Computed values

Al(iPr-amd)I2/CoAl(110) (Al/Co termination), iPr-amd: N,N'-diisopropylacetamidinate; rev-vdW-DF2 (remark: this method missed its lab check on binding energies; an adsorbate has partly split); Gibbs adsorption energy within the harmonic approximation at 200 °C and 10 Pa -2.08 eV; Gibbs adsorption energy within the harmonic approximation at 300 °C and 10 Pa -1.77 eV; Gibbs adsorption energy within the harmonic approximation at 400 °C and 10 Pa -1.46 eV
SiH3OCH(CH3)2(ads) on TiSi2(021) (C49 structure, Si termination, a < c < b); optB88-vdW//rev-vdW-DF2 (remark: the same calculation in rev-vdW-DF2 missed its lab check on binding energies); Gibbs adsorption energy within the harmonic approximation at 200 °C and 10 Pa 0.64 eV; Gibbs adsorption energy within the harmonic approximation at 300 °C and 10 Pa 0.90 eV; Gibbs adsorption energy within the harmonic approximation at 400 °C and 10 Pa 1.16 eV
(CH3)3CNH2(ads) on Mo(111); r2SCAN+rVV10//rev-vdW-DF2 (remark: the same calculation in rev-vdW-DF2 missed its lab check on binding energies); Gibbs adsorption energy within the harmonic approximation at 200 °C and 10 Pa -0.25 eV; Gibbs adsorption energy within the harmonic approximation at 300 °C and 10 Pa 0.00 eV; Gibbs adsorption energy within the harmonic approximation at 400 °C and 10 Pa 0.25 eV
MoF3 adsorbed on Si-terminated Mo3Si(110); RPBE//rev-vdW-DF2 (remark: the same calculation in rev-vdW-DF2 missed its lab check on binding energies); Gibbs adsorption energy within the harmonic approximation at 200 °C and 10 Pa -1.17 eV; Gibbs adsorption energy within the harmonic approximation at 300 °C and 10 Pa -0.89 eV; Gibbs adsorption energy within the harmonic approximation at 400 °C and 10 Pa -0.61 eV
AlBrI2 adsorbate on Al3Ti(110), Al-terminated; rev-vdW-DF2 (remark: this method missed its lab check on binding energies); Gibbs adsorption energy within the harmonic approximation at 200 °C and 10 Pa -0.99 eV; Gibbs adsorption energy within the harmonic approximation at 300 °C and 10 Pa -0.72 eV; Gibbs adsorption energy within the harmonic approximation at 400 °C and 10 Pa -0.45 eV
N2 adsorbed on Sc/Si-terminated ScSi(010) (axes c < a < b); optB88-vdW//rev-vdW-DF2 (remark: the same calculation in rev-vdW-DF2 missed its lab check on binding energies); Gibbs adsorption energy within the harmonic approximation at 200 °C and 10 Pa 0.32 eV; Gibbs adsorption energy within the harmonic approximation at 300 °C and 10 Pa 0.55 eV; Gibbs adsorption energy within the harmonic approximation at 400 °C and 10 Pa 0.78 eV
HCN on Al/Ni-terminated NiAl(110); optB88-vdW//rev-vdW-DF2 (remark: the same calculation in rev-vdW-DF2 missed its lab check on binding energies); Gibbs adsorption energy within the harmonic approximation at 200 °C and 10 Pa 0.07 eV; Gibbs adsorption energy within the harmonic approximation at 300 °C and 10 Pa 0.32 eV; Gibbs adsorption energy within the harmonic approximation at 400 °C and 10 Pa 0.57 eV
CH4 adsorbed on Si-terminated HfSi(210) (axes b < c < a); optB88-vdW//rev-vdW-DF2 (remark: the same calculation in rev-vdW-DF2 missed its lab check on binding energies); Gibbs adsorption energy within the harmonic approximation at 200 °C and 10 Pa 0.66 eV; Gibbs adsorption energy within the harmonic approximation at 300 °C and 10 Pa 0.85 eV; Gibbs adsorption energy within the harmonic approximation at 400 °C and 10 Pa 1.03 eV
Ni(tmeda)Cl2 adsorbed on Si-terminated NiSi2(111), tmeda: tetramethylethylenediamine; optB88-vdW//rev-vdW-DF2 (remark: the same calculation in rev-vdW-DF2 missed its lab check on binding energies; some starts fell apart, so it may be short-lived); Gibbs adsorption energy within the harmonic approximation at 200 °C and 10 Pa -0.46 eV; Gibbs adsorption energy within the harmonic approximation at 300 °C and 10 Pa -0.20 eV; Gibbs adsorption energy within the harmonic approximation at 400 °C and 10 Pa 0.05 eV
RuO3(ads) on Ru(0001); r2SCAN+rVV10//rev-vdW-DF2 (remark: the same calculation in rev-vdW-DF2 missed its lab check on binding energies); Gibbs adsorption energy within the harmonic approximation at 200 °C and 10 Pa -4.16 eV; Gibbs adsorption energy within the harmonic approximation at 300 °C and 10 Pa -3.87 eV; Gibbs adsorption energy within the harmonic approximation at 400 °C and 10 Pa -3.59 eV
single-atom I adsorbate on the mixed N+Ti termination of TiN(100); r2SCAN+rVV10//rev-vdW-DF2 (remark: the same calculation in rev-vdW-DF2 missed its lab check on binding energies); Gibbs adsorption energy within the harmonic approximation at 200 °C and 10 Pa -2.25 eV; Gibbs adsorption energy within the harmonic approximation at 300 °C and 10 Pa -2.05 eV; Gibbs adsorption energy within the harmonic approximation at 400 °C and 10 Pa -1.85 eV
Hhfac adsorbed on Ir(211), Hhfac: hexafluoroacetylacetone (enol); optB88-vdW//rev-vdW-DF2 (remark: the same calculation in rev-vdW-DF2 missed its lab check on binding energies); Gibbs adsorption energy within the harmonic approximation at 200 °C and 10 Pa -0.96 eV; Gibbs adsorption energy within the harmonic approximation at 300 °C and 10 Pa -0.66 eV; Gibbs adsorption energy within the harmonic approximation at 400 °C and 10 Pa -0.36 eV
SiI3OH* on the Si-terminated hexagonal MoSi2(10-11) surface; rev-vdW-DF2 (remark: this method missed its lab check on binding energies); Gibbs adsorption energy within the harmonic approximation at 200 °C and 10 Pa 0.60 eV; Gibbs adsorption energy within the harmonic approximation at 300 °C and 10 Pa 0.89 eV; Gibbs adsorption energy within the harmonic approximation at 400 °C and 10 Pa 1.17 eV
HCOOH adsorbed on Cu(111); optB88-vdW//rev-vdW-DF2 (remark: the same calculation in rev-vdW-DF2 missed its lab check on binding energies); Gibbs adsorption energy within the harmonic approximation at 200 °C and 10 Pa 0.69 eV; Gibbs adsorption energy within the harmonic approximation at 300 °C and 10 Pa 0.92 eV; Gibbs adsorption energy within the harmonic approximation at 400 °C and 10 Pa 1.15 eV
Sc(MeCp)3 adsorbed on Al/Sc-terminated Al3Sc(111); r2SCAN+rVV10//rev-vdW-DF2 (remark: the same calculation in rev-vdW-DF2 missed its lab check on binding energies); Gibbs adsorption energy within the harmonic approximation at 200 °C and 10 Pa -0.14 eV; Gibbs adsorption energy within the harmonic approximation at 300 °C and 10 Pa 0.17 eV; Gibbs adsorption energy within the harmonic approximation at 400 °C and 10 Pa 0.47 eV
Ir(CH2CHCH2)(CO)3 on Al/Ir-terminated IrAl(110); optB88-vdW//rev-vdW-DF2 (remark: the same calculation in rev-vdW-DF2 missed its lab check on binding energies; some starts fell apart, so it may be short-lived); Gibbs adsorption energy within the harmonic approximation at 200 °C and 10 Pa -1.91 eV; Gibbs adsorption energy within the harmonic approximation at 300 °C and 10 Pa -1.59 eV; Gibbs adsorption energy within the harmonic approximation at 400 °C and 10 Pa -1.26 eV
WOCl3(ads) on W(110); rev-vdW-DF2 (remark: this method missed its lab check on binding energies); Gibbs adsorption energy within the harmonic approximation at 200 °C and 10 Pa -3.52 eV; Gibbs adsorption energy within the harmonic approximation at 300 °C and 10 Pa -3.21 eV; Gibbs adsorption energy within the harmonic approximation at 400 °C and 10 Pa -2.90 eV
CO2 on Hf/N-terminated HfN(100); rev-vdW-DF2 (remark: this method missed its lab check on binding energies; the program warned about an electronic state); Gibbs adsorption energy within the harmonic approximation at 200 °C and 10 Pa -0.54 eV; Gibbs adsorption energy within the harmonic approximation at 300 °C and 10 Pa -0.30 eV; Gibbs adsorption energy within the harmonic approximation at 400 °C and 10 Pa -0.06 eV
CH3CCH on Al/Rh-terminated RhAl(110); rev-vdW-DF2 (remark: this method missed its lab check on binding energies); Gibbs adsorption energy within the harmonic approximation at 200 °C and 10 Pa -1.00 eV; Gibbs adsorption energy within the harmonic approximation at 300 °C and 10 Pa -0.74 eV; Gibbs adsorption energy within the harmonic approximation at 400 °C and 10 Pa -0.48 eV
SiI4 adsorbed on Si-terminated Mo5Si3(110); RPBE//rev-vdW-DF2 (remark: the same calculation in rev-vdW-DF2 missed its lab check on binding energies); Gibbs adsorption energy within the harmonic approximation at 200 °C and 10 Pa 0.63 eV; Gibbs adsorption energy within the harmonic approximation at 300 °C and 10 Pa 0.90 eV; Gibbs adsorption energy within the harmonic approximation at 400 °C and 10 Pa 1.17 eV
adsorbed NO on Ni–Si-terminated NiSi(010) (lattice constants ordered b < a < c); optB88-vdW//rev-vdW-DF2 (remark: the same calculation in rev-vdW-DF2 missed its lab check on binding energies); Gibbs adsorption energy within the harmonic approximation at 200 °C and 10 Pa -1.38 eV; Gibbs adsorption energy within the harmonic approximation at 300 °C and 10 Pa -1.12 eV; Gibbs adsorption energy within the harmonic approximation at 400 °C and 10 Pa -0.86 eV
WOI adsorbed on Si-terminated tetragonal WSi2(112); rev-vdW-DF2 (remark: this method missed its lab check on binding energies); Gibbs adsorption energy within the harmonic approximation at 200 °C and 10 Pa -4.76 eV; Gibbs adsorption energy within the harmonic approximation at 300 °C and 10 Pa -4.45 eV; Gibbs adsorption energy within the harmonic approximation at 400 °C and 10 Pa -4.15 eV
AlH3(N(CH3)3)* on Rh(111); optB88-vdW//rev-vdW-DF2 (remark: the same calculation in rev-vdW-DF2 missed its lab check on binding energies); Gibbs adsorption energy within the harmonic approximation at 200 °C and 10 Pa -2.54 eV; Gibbs adsorption energy within the harmonic approximation at 300 °C and 10 Pa -2.28 eV; Gibbs adsorption energy within the harmonic approximation at 400 °C and 10 Pa -2.02 eV
SiF2 adsorbed on Si-terminated IrSi(011) (axes b < a < c); optB88-vdW//rev-vdW-DF2 (remark: the same calculation in rev-vdW-DF2 missed its lab check on binding energies); Gibbs adsorption energy within the harmonic approximation at 200 °C and 10 Pa -1.42 eV; Gibbs adsorption energy within the harmonic approximation at 300 °C and 10 Pa -1.16 eV; Gibbs adsorption energy within the harmonic approximation at 400 °C and 10 Pa -0.90 eV